{"formula": "K2PtH4", "sg": "P4_2/mnm", "xc": "DD-r2SCANH with spin-orbit coupling", "calculated energy gap [eV]": 5.8}
{"formula": "ZnNi(CN)4", "sg": "Cmcm", "case": "no spin", "xc": "r2SCAN", "volumetric mass density [g/cm3]": 2.28, "E_coh [eV per atom]": 5.35}
{"formula": "Cs3Sc3Hf2S10", "sg": "Cm", "xc": "r2SCAN+rVV10", "volume [A^3/atom]": 27}
{"formula": "PaNSe", "sg": "P4/nmm", "case": "temperature: 300", "xc": "Boltzmann equation in PET-MAD, on a structure that the potential relaxed and DFT didn't", "ratio of coherences' conductivity κC to total lattice thermal conductivity at 300 K (Boltzmann equation, machine-learned force field) [%]": 1, "relative contribution of four-phonon processes to the scattering of heat-carrying modes at 300 K, from the Boltzmann transport equation with a machine-learned potential [%]": 11, "thermal-conductivity-weighted median phonon mean free path at 300 K from the BTE with a machine-learning interatomic potential [nm]": 18.8}